At the revPBE level, the hexagonal close-packed Lu (0001) surface (t_film = 10.9 Å) shows an electron work function of 3.09 eV. Measurements on Lu (hcp, P63/mmc) find a work function of 3.3 eV.
At the PET-OMat-S (machine-learned potential) level, VWGe2Si2 (space group Cmmm, #65) shows a V/N of 14.2 Å³ per atom.